Simulation summary

Calculations on orthorhombic GaB7N4Sb4 (Pmm2, orthorhombic) with PET-OMat-S (machine-learned potential) (remark: doubtful: it includes the strain energy of another functional's geometry) yield an E_form of 0.29 eV/atom. Calculations on monoclinic Sn8Cu5Au3 (Pm, monoclinic) with GGA-PBEsol yield an E_form of -0.13 eV/atom. With r²SCAN+D4, we obtain for SiO2 (P6222) an E_form of -3.08 eV/atom. Measurements on SiO2 (c II, P3121) find a formation enthalpy of -910.7 kJ/mol (298.15 K, crystalline form stable below 848 K). With GGA-PBEsol, we obtain for Laves phase CsBi2 (Fd-3m) an E_form of -0.33 eV/atom. Calculations on Cd6Hg2S3Se5 (R3m) with r²SCAN+SOC (remark: doubtful: it includes the strain energy of another functional's geometry) yield an E_form of -0.52 eV/atom. Calculations on trigonal TiZrHfTe6 (P3m1, trigonal) with DFT-LDA (remark: doubtful: it includes the strain energy of another functional's geometry) yield an E_form of -0.81 eV/atom. With GGA-PBE, we obtain for monoclinic MoZrTi2Ge4 (C2/m, monoclinic) an E_form of -0.32 eV/atom. Calculations on orthorhombic WZrGe2Si2 (Amm2, orthorhombic) with r2SCAN meta-GGA yield an E_form of -0.15 eV/atom.